First-principles data

1. Ga$_6$AlP$_3$Sb$_4$ [No. 160]: DFT-PBEsol elastic constant C44 31.35 GPa, Poisson's ratio (Hill average) 0.260, Vickers hardness (empirical estimate) 5.272 GPa, longitudinal speed of sound in a polycrystal 4.695 km/s, transverse speed of sound in a polycrystal 2.674 km/s, elastic Debye temperature 303.0 K